compound, symmetry, case, theory, atomic volume [Å3/atom]
Mg2ZnO3, Immm, at 4 GPa, DFT (PBEsol), 9.3